Simulation summary

clean Co(0001), surface Co atom (bonded to 9 Co, and to C of the adsorbate; 0.1 Å above the adsorbate-free surface's top heavy atom; one of 3 alike) beside reacted GaEt3 (split into C4H10Ga (on Co) and C2H5 (on Co)), adsorbate coverage of 1.19 per nm²; r2SCAN on r2SCAN+rVV10 geometries (remark: other products may be lower); Bader effective charge of cobalt in the ground state 0.11 e; net Bader charge of the core-ionized cobalt atom, core-hole charge included -0.01 e; ground-state spin moment localized on Co 1.80 μ_B; local spin moment of Co in the presence of the core hole 0.48 μ_B